Simulation summary

Zn4CuCaBaGe3 (Pmm2, no. 25), (1,1) superlattice
functional: DFT (r2SCAN)
E_f: -0.35 eV/atom

WRuO4 (Cmmm, no. 65), (1,1) superlattice
functional: SCAN
E_f: -1.69 eV/atom

Ru3As2 (P-3m1, no. 164)
functional: DFT (LDA)
E_f: -0.08 eV/atom

Ni2SrBaS6 (P-6m2, no. 187), (1,1) superlattice
functional: DFT (r2SCAN)
E_f: -1.08 eV/atom

CoRhMo2 (P4/mmm, no. 123)
functional: r2SCAN+rVV10
E_f: 0.00 eV/atom

Co2Nb (Fd-3m, no. 227)
functional: RPA@PBEsol
remark: doubtful: it includes the strain energy of another functional's geometry
E_f: -0.10 eV/atom
experiment: formation enthalpy = -13.7 kcal/mol (298 K)

BiRhS (P2_13, no. 198)
functional: rSCAN
remark: doubtful: it includes the strain energy of another functional's geometry
E_f: -0.49 eV/atom

CoFeZr4 (I422, no. 97)
functional: DFT (r2SCAN)
E_f: -0.08 eV/atom

Ca2LaGeN (P4/mmm)
functional: SevenNet-0 (machine-learned potential)
E_f: -0.90 eV/atom

Pd2LaSbAs (P4/nmm, no. 129)
functional: DFT (LDA)
remark: doubtful: it includes the strain energy of another functional's geometry
E_f: -0.96 eV/atom

NiCrMo (Imma, no. 74)
functional: r2SCAN-L
remark: doubtful: it includes the strain energy of another functional's geometry
E_f: 0.08 eV/atom

Tl2K2SeS (Pmc21), 1 + 1 superlattice
functional: DFT (PBEsol)
E_f: -0.71 eV/atom

ScSbIn2O6 (R3), 2 + 2 superlattice
functional: MACE-MPA-0 (machine-learned potential)
E_f: -2.05 eV/atom

Cr3Si-type SnMo3
functional: hybrid DFT (HSE06)
remark: doubtful: it includes the strain energy of another functional's geometry
E_f: 0.06 eV/atom

Cd3Zn3Co2Mg4 (R-3m, no. 166), (2,2) superlattice
functional: MACE-MPA-0 (machine-learned potential)
E_f: 0.00 eV/atom

WReLi4S6 (R32, no. 155), (2,2) superlattice
functional: DFT (r2SCAN)
E_f: -0.91 eV/atom